DFT results

amorphous SiO₂ surface with an OH density of 4.1 nm⁻², etch step (*O)SiF3 + HF(g) → *OH + SiF4(g) (HF breaking the last Si-O back bond; once the site has reacted with 2 HF), initial bond lengths at one Si site: Si–F 1.56, 1.57, 1.57 Å, Si–O 1.60 Å, cell area 1.45 nm² by rev-vdW-DF2//r²SCAN+rVV10 (remark: r2SCAN+rVV10 missed its lab check on barriers; a lower path may exist; one patch of a glass that a learned potential made; one site of one small amorphous model; the surface is metastable, as it has a lower form) -> activation barrier relative to the adsorbed state 1.23 eV, apparent activation barrier relative to the separated reactants 0.73 eV, reverse activation barrier relative to the adsorbed products 1.10 eV